Simulation summary

crystal, symmetry, system, method, remark, work function φ [eV]
Ir₂YB₂, "Fddd, #70", "(010) slab, 4.6 Å thick film", HSE06 hybrid DFT, -, 4.55
ReNaF₆, "Fm3̄m, #225", "(001) slab, 4.2 Å thick film", DFT (PBEsol), -, 5.55
Ni₃TlO₆, "C2/m, #12", "(010) slab, 4.2 Å thick film", r2SCAN meta-GGA, -, 5.99
FeCrVSi, "F4̄3m, #216", "(110) slab, 4.0 Å thick film", r2SCAN meta-GGA, doubtful, 4.49
MgTaIr2, P4/mmm, "(110) surface, 8.5 Å film", optB86b-vdW, -, 4.80
SnPdAuAg, "F4̄3m, #216", "(110) slab, 13.8 Å thick film", DFT (PBEsol), -, 4.62
TlOsOCl₄, -, "N_O center in a sheet, 1 of 4 replaced", DFT-LDA, -, 6.59
Ga₃FeNb₂, "P6₃/mmc, #194", "(101̄0) slab, 13.1 Å thick film", HISS, doubtful, 4.28